formula; space group; case; theory; remark; result
HfO2; Pca2_1; Mg_{Hf}–Ta_{Hf} pair; HSE06; "some electrons of Mg_Hf–Ta_Hf(-5) may be the host's own; Mg_Hf–Ta_Hf(-5) may not be converged"; total magnetisation (charge state -5) 0 μ_B
diamond cubic Si; Fd-3m; Sb on Si's site next to interstitial Cl; HSE06; -; total magnetisation (charge state 0) 0 μ_B
2H-WSe2; P63/mmc; vacancy of W next to a vacancy of W; HSE06; v_W–v_W(-3) may not be converged; total magnetisation (charge state -3) 1 μ_B
hexagonal La2O3; P-3m1; Y on La's site next to a vacancy of O; HSE06; -; "total magnetisation (charge state +2) 0 μ_B; total magnetisation (charge state +1) 1 μ_B; total magnetisation (charge state 0) 0 μ_B; total magnetisation (charge state -2) 0 μ_B"